DFT results

When the N–O complex (N(C)–O(C)) in 4H-CSi (4H polytype, charge 0, spin 1/2, on the hexagonal site of C and the quasi-cubic site of C, about Cs symmetry, nucleus: C with 4 Si at 1.86 to 1.89 Å, 4.46 Å from the atom with the most spin, mean of 2 alike) is calculated with r²SCAN on HSE06 geometries (remark: this charge is never the stable one; in a test radical the isotropic part was over 25% off the all-electron value), the isotropic ¹³C hyperfine coupling a is 16.4 MHz and the axial ¹³C hyperfine coupling b (A∥ = a + 2b) is 0.69 MHz.

We ran r²SCAN on HSE06 geometries on a substitutional Mg dopant (Mg(C)) in C in Fd-3m (charge 0, spin 1, about C3v symmetry, nucleus: C with 3 C at 1.49 Å and 1 Mg at 1.83 Å, 3.02 Å from the atom with the most spin) (remark: in a test radical the isotropic part was over 25% off the all-electron value) and found that its isotropic ¹³C hyperfine coupling a is -2.89 MHz and its axial ¹³C hyperfine coupling b (A∥ = a + 2b) is 0.02 MHz.